Calculated properties

Compound & Symmetry & Case & Method & Result \\
\hline
Cd$_{3}$Te$_{2}$Se & Cc & (101) surface plane, top layer Cd, then CdTe$_{2}$Se, from the bulk band edges & r²SCAN+rVV10 & ionization potential 5.63 eV \\
GaCrSnO$_{6}$ & P4$_{2}$nm & (101) surface plane, top layer O, then Cr, from the bulk band edges & r²SCAN & electron affinity 6.76 eV \\